Computed values

Compound	Symmetry	System	Theory	Conduction-band effective mass [mₑ]
Ga2SeS	P-6m2	-2.4% biaxial strain in the (0001) plane	GLLB-SC	0.64
B2NP	P-6m2	-	PBE+D3(BJ)	0.11